Simulation summary

- Si(110) surface with H termination, reaction SiH2(g) + H* → SiH3* (insertion in a surface bond) at a surface Si atom, cell cross-section 1.25 nm² parallel to the surface: ωB97M-V//r2SCAN+rVV10 with a CCSD(T) cluster correction (remark: not checked against measurements; a structure isn't fully relaxed) adsorption energy of the reactant before it reacts (negative values mean binding) -0.82 eV, energy of reaction, from isolated reactants to product -2.66 eV
- β-Si3N4 (0001) surface with NH2 and NH densities of 6.0 and 6.0 nm⁻², respectively, reaction N-H* + HfCp(NMe2)3 → N-Hf(NMe2)3* + CpH (first ligand exchange), cell cross-section 1.50 nm² parallel to the surface: ωB97M-V//r2SCAN+rVV10 (remark: not checked against measurements) adsorption energy of the reactant before it reacts (negative values mean binding) -0.86 eV, E(separated products) − E(separated reactants) 0.35 eV, energy of the separated products relative to the separated reactants, at the best site found 0.13 eV, ΔE_rxn from the separated reactants to the adsorbed products, prior to desorption -0.09 eV, energy cost of desorbing the gaseous product from the surface 0.44 eV
- α-cristobalite SiO2(101) with 4.9 single Si-OH groups per nm², reaction O-ZrCl3* + NH3 → O-ZrCl2(NH2)* + HCl (co-reactant's ligand exchange; following O-H* + ZrCl4 → O-ZrCl3* + HCl; the grafted Zr is bonded to one O and one OH of the surface), cell cross-section 1.63 nm² parallel to the surface: HSE06-D3(BJ)//r2SCAN+rVV10 (remark: not checked against measurements) adsorption energy of the reactant before it reacts (negative values mean binding) -1.18 eV, E(separated products) − E(separated reactants) 0.95 eV, energy of the separated products relative to the separated reactants, at the best site found 0.87 eV, ΔE_rxn from the separated reactants to the adsorbed products, prior to desorption 0.65 eV, energy cost of desorbing the gaseous product from the surface 0.30 eV
- amorphous InGaZnO4 with 6.9×10¹⁴ OH/cm², reaction O-AlMe2* + H2O → O-AlMe(OH)* + CH4 (co-reactant's ligand exchange; following O-H* + AlMe3 → O-AlMe2* + CH4; the grafted Al is bonded to one O and one OH of the surface), cell cross-section 1.16 nm² parallel to the surface: rev-vdW-DF2//r2SCAN+rVV10 (remark: not checked against measurements; one patch of a glass that a learned potential made) adsorption energy of the reactant before it reacts (negative values mean binding) -0.77 eV, energy of the separated products relative to the separated reactants, at the best site found -1.72 eV